DFT results

Calculations on a neutral vacant selenium site (4-fold site) in Ca2Se4Sn (No. 65) (28-site supercell) with r2SCAN yield a mean outward shift of the defect site's first shell of neighbours of 0.147 Å and a largest shift of a host atom of 0.475 Å.
Calculations on a neutral vacant calcium site in ordered Sr0.5Ca0.5Ag (No. 51) (32-site supercell) with r2SCAN yield a mean outward shift of the defect site's first shell of neighbours of 0.068 Å and a largest shift of a host atom of 0.219 Å.
With r2SCAN, we obtain for a neutral Co vacancy in BaCoO2 (P3121) (36-atom cell) a mean outward shift of the defect site's first shell of neighbours of 0.286 Å and a largest shift of a host atom of 0.470 Å.
Calculations on neutral antisite tantalum on the titanium sublattice in Si6TaTi2 (No. 21) (36-site supercell) with r2SCAN yield a mean outward shift of the defect site's first shell of neighbours of 0.023 Å and a largest shift of a host atom of 0.036 Å.
With r2SCAN, we obtain for a neutral vacant nitrogen site (site 1 of 6) in N6Ta3TiW2 (No. 156) (48-site supercell) a mean outward shift of the defect site's first shell of neighbours of 0.039 Å and a largest shift of a host atom of 0.058 Å.
With r2SCAN, we obtain for a neutral vacant germanium site in Ga3Ge2PtSc2Y (No. 38) (36-site supercell) a mean outward shift of the defect site's first shell of neighbours of -0.102 Å and a largest shift of a host atom of 0.259 Å.
With r2SCAN, we obtain for a neutral Pt vacancy in PtAu4Ag (Cmmm) (36-atom cell) a mean outward shift of the defect site's first shell of neighbours of -0.032 Å and a largest shift of a host atom of 0.048 Å.
With r2SCAN, we obtain for neutral antisite selenium on the silicon sublattice in SeSiTh (No. 139) (30-site supercell) a mean outward shift of the defect site's first shell of neighbours of 0.147 Å and a largest shift of a host atom of 0.553 Å.